DFT results

Co₂Cu₂Ni (C2/m) by r2SCAN+rVV10 => formation energy 0.10 eV per atom
Nb2O3 (C2/c), Ta substituting for Nb, 25% Ta by AM05 => near-Fermi-level density of states (DOS, window half-width ≈ 0.4 eV) 0.259 states/eV per atom